First-principles data

We ran DFT-r2SCAN on pyrochlore Dy2Ru2O7 and found that its enthalpy of formation is -2.5 eV/atom.
When monoclinic Co2IrNb4Se12 (space group C2/m, monoclinic) is calculated with r2SCAN+rVV10, the enthalpy of formation is -0.8 eV/atom.
When monoclinic RbK2GeF8 (space group P2/m, monoclinic) is calculated with DFT-r2SCAN, the enthalpy of formation is -2.7 eV/atom.
When PbLa3O6 (space group R-3) is calculated with DFT-r2SCAN, the enthalpy of formation is -3.0 eV/atom.